Simulation summary

r²SCAN+rVV10 predicts that the (111) surface of Rb2TiBr6 [Fm-3m] (ending in RbBr3 over Ti) has a displacement of surface bromine atoms away from the middle of the slab of 0.03 angstrom and a displacement of surface rubidium atoms away from the middle of the slab of -0.24 angstrom. r²SCAN+U gives the (11-1) surface of TiVO4 [P21/c] (ending in O over TiVO2) a displacement of surface oxygen atoms away from the middle of the slab of 0.01 angstrom. r²SCAN+U predicts that the (110) surface of β-Mn2V2O7 [C2/m] (ending in O over O and Mn) has a displacement of surface oxygen atoms away from the middle of the slab of 0.06 angstrom. r²SCAN+rVV10 predicts that the (101) surface of BaLaO [P4/nmm] (ending in La over O) has a displacement of surface lanthanum atoms away from the middle of the slab of -0.12 angstrom. r2SCAN meta-GGA predicts that the L12 Pt₃Ni(111) surface [Pm3̄m, #221] (Pt3Ni termination above Pt3Ni) has a displacement of surface nickel atoms away from the middle of the slab of -0.03 angstrom and a displacement of surface platinum atoms away from the middle of the slab of 0.00 angstrom. r2SCAN meta-GGA gives the monoclinic La-Ni-Ag-Zn compound La₂NiAgZn(101̄) surface [P2₁/m, #11] (La termination above Ag) a displacement of surface lanthanum atoms away from the middle of the slab of 0.12 angstrom. r2SCAN meta-GGA gives the (011) surface of Hf2AlSi2 [Immm] (ending in half a plane of Al over HfSi) a displacement of surface aluminum atoms away from the middle of the slab of -0.18 angstrom. r2SCAN meta-GGA gives the cubic Zr-Au-Bi compound Zr₆AuBi(110) surface [Pm3̄, #200] (half a layer of AuBi termination above 2 Zr) a displacement of surface gold atoms away from the middle of the slab of -0.45 angstrom and a displacement of surface bismuth atoms away from the middle of the slab of 0.03 angstrom.